DFT results

* clean Si0.5Ge0.5(100) with the p(2×2) buckled-dimer reconstruction, recoil ejection of Si from the surface, kick along the outward normal to the Si atom, which has 3 Si-Ge and 1 Si-Si bonds to the surface and lies 1.55 Å below the highest atom, 1.22 nm² cell at 0 K, one trajectory after a recoil of 9.686 eV: r2SCAN molecular dynamics Si restoring force (t = 6.72 fs) 3.38 eV/Å, Si restoring force (t = 14.07 fs) 3.37 eV/Å, Si restoring force (t = 20.79 fs) 2.12 eV/Å, Si restoring force (t = 29.3 fs) 1.06 eV/Å, Si restoring force (t = 38.2 fs) 1.73 eV/Å, Si restoring force (t = 49.73 fs) 1.97 eV/Å